## reaction Rh(EtCp)(CO)2* → Rh(cyclo[C(CHCH3)CHCHCHCH])(CO)2* + H* on Rh(111) precovered with 10.2 H per nm², simulation cell of 1.57 nm² in the surface plane
rev-vdW-DF2 results
C-H bond length in the transition state (breaking bond): 1.60 angstrom
ν_imag of the transition state (magnitude, slab frozen): 870 cm^-1
q_Bader(ads) at the TS: -0.07 e
zero-point energy correction to the forward activation energy: -0.19 eV

## the reaction CH3CH2OH* → CH2CH2OH* + H* on Ir(111) precovered with 1.9 (EtCp) per nm², 1.61 nm² cell
rev-vdW-DF2 results
C-H bond length in the transition state (breaking bond): 1.44 angstrom
ν_imag of the transition state (magnitude, slab frozen): 807 cm^-1
q_Bader(ads) at the TS: 0.02 e
zero-point energy correction to the forward activation energy: -0.11 eV